{"formula": "ZrAg₂", "sg": "P6/mmm", "xc": "r2SCAN meta-GGA", "states at the Fermi level [per eV per atom]": 0.66}